Calculated properties

PBEsol+DMFT gives trigonal MoBaSbO6 [#149] a largest long-lived d-shell local moment in the paramagnetic state of 0.684 μ_B and a maximum short-time (τ = 0) d-shell moment of 1.622 μ_B.
PBEsol+DMFT predicts that a gold dopant on a gallium site in L21 GaMnCo2 (on 1 of 8 sublattice sites) has a largest long-lived d-shell local moment in the paramagnetic state of 3.393 μ_B and a maximum short-time (τ = 0) d-shell moment of 3.587 μ_B.
PBEsol+DMFT gives a silicon dopant on a germanium site in hexagonal SnMn3Ge2 [#191] (on 1 of 12 sublattice sites) a largest long-lived d-shell local moment in the paramagnetic state of 2.023 μ_B and a maximum short-time (τ = 0) d-shell moment of 2.658 μ_B.
PBEsol+DMFT gives MgPdNiO4 [Imma] a largest long-lived d-shell local moment in the paramagnetic state of 1.855 μ_B and a maximum short-time (τ = 0) d-shell moment of 1.894 μ_B.
PBEsol+DMFT gives Cr substituting for Zn in stannite Cu2ZnSiTe4 [I-42m] (1 in 4) a largest long-lived d-shell local moment in the paramagnetic state of 4.600 μ_B and a maximum short-time (τ = 0) d-shell moment of 4.648 μ_B.
PBEsol+DMFT gives a vanadium dopant on a chromium site in hexagonal CrBaS3 [#194] (on 1 of 6 sublattice sites) a largest long-lived d-shell local moment in the paramagnetic state of 2.201 μ_B and a maximum short-time (τ = 0) d-shell moment of 2.673 μ_B.
PBEsol+DMFT predicts that monoclinic CdAl5Ni2Pt3Co [#12] (pair in the close arrangement) (remark: not the ground state) has a largest long-lived d-shell local moment in the paramagnetic state of 0.817 μ_B and a maximum short-time (τ = 0) d-shell moment of 1.491 μ_B.
PBEsol+DMFT gives O substituting for N (next to 3 Mo and 3 W) in WMo2CrN4 [P-6m2] (1 in 16) a largest long-lived d-shell local moment in the paramagnetic state of 0.686 μ_B and a maximum short-time (τ = 0) d-shell moment of 2.019 μ_B.
PBEsol+DMFT predicts that the tetragonal Pt2CoFe2Mn(110) surface [#99] (3.7 Å thick layer) has a largest long-lived d-shell local moment in the paramagnetic state of 3.841 μ_B and a maximum short-time (τ = 0) d-shell moment of 3.946 μ_B.
PBEsol+DMFT gives a vanadium dopant on a chromium site in tetragonal Pt6CrNb [#123] (on 1 of 4 sublattice sites) a largest long-lived d-shell local moment in the paramagnetic state of 4.242 μ_B and a maximum short-time (τ = 0) d-shell moment of 4.341 μ_B.
PBEsol+DMFT predicts that Co7Ge [Pmm2] has a largest long-lived d-shell local moment in the paramagnetic state of 0.732 μ_B and a maximum short-time (τ = 0) d-shell moment of 1.625 μ_B.
PBEsol+DMFT gives a carbon dopant on a nitrogen site (next to 6 Ta) in hexagonal VTa2N3 [#187] (on 1 of 12 sublattice sites) a largest long-lived d-shell local moment in the paramagnetic state of 0.105 μ_B and a maximum short-time (τ = 0) d-shell moment of 1.686 μ_B.
PBEsol+DMFT gives a niobium dopant on a silicon site in X1-La2SiO5 (on 1 of 4 sublattice sites) a largest long-lived d-shell local moment in the paramagnetic state of 0.750 μ_B and a maximum short-time (τ = 0) d-shell moment of 1.504 μ_B.
PBEsol+DMFT gives orthorhombic Ti3S [#63] a largest long-lived d-shell local moment in the paramagnetic state of 0.178 μ_B, a maximum short-time (τ = 0) d-shell moment of 1.651 μ_B and a QP mass enhancement of 1.207.
PBEsol+DMFT gives tetragonal Au3Ni4 [#139] a largest long-lived d-shell local moment in the paramagnetic state of 0.416 μ_B, a maximum short-time (τ = 0) d-shell moment of 1.030 μ_B and a QP mass enhancement of 2.724.
PBEsol+DMFT predicts that a titanium dopant on a niobium site in cubic perovskite NbBaO3 [#221] (12.5% Ti substitution) has a largest long-lived d-shell local moment in the paramagnetic state of 0.197 μ_B and a maximum short-time (τ = 0) d-shell moment of 1.490 μ_B.
PBEsol+DMFT gives a ruthenium dopant on a copper site in cuprite (Cu2O) (on 1 of 16 sublattice sites) (remark: doubtful: the run may have ended in a false, metastable or unconverged electronic or spin state) a largest long-lived d-shell local moment in the paramagnetic state of 2.849 μ_B and a maximum short-time (τ = 0) d-shell moment of 3.021 μ_B.
PBEsol+DMFT gives the (110) surface of CoCr2Se4 [C2/m] (6.8 Å film) a largest long-lived d-shell local moment in the paramagnetic state of 3.536 μ_B and a maximum short-time (τ = 0) d-shell moment of 3.744 μ_B.
PBEsol+DMFT predicts that Pt2NiGa [P4/mmm] has a largest long-lived d-shell local moment in the paramagnetic state of 0.328 μ_B and a maximum short-time (τ = 0) d-shell moment of 1.042 μ_B.
PBEsol+DMFT predicts that a neutral silicon antisite on the nickel site in tetragonal NiLaSiN [#129] (32-atom host supercell) has a largest long-lived d-shell local moment in the paramagnetic state of 0.049 μ_B and a maximum short-time (τ = 0) d-shell moment of 0.986 μ_B.
PBEsol+DMFT predicts that VPd3 [Pm-3m] has a largest long-lived d-shell local moment in the paramagnetic state of 1.629 μ_B and a maximum short-time (τ = 0) d-shell moment of 2.385 μ_B.
PBEsol+DMFT predicts that a neutral missing iron atom (site 2 of 2) in triclinic FeZnPO5 [#2] (32-atom host supercell) has a largest long-lived d-shell local moment in the paramagnetic state of 3.888 μ_B and a maximum short-time (τ = 0) d-shell moment of 3.992 μ_B.
PBEsol+DMFT gives La2Ni2GeAs [P-6m2] a largest long-lived d-shell local moment in the paramagnetic state of 0.086 μ_B and a maximum short-time (τ = 0) d-shell moment of 1.019 μ_B.
PBEsol+DMFT gives a lithium dopant on a palladium site in tetragonal PdPtCo2 [#123] (25% Li substitution) a largest long-lived d-shell local moment in the paramagnetic state of 1.812 μ_B and a maximum short-time (τ = 0) d-shell moment of 1.942 μ_B.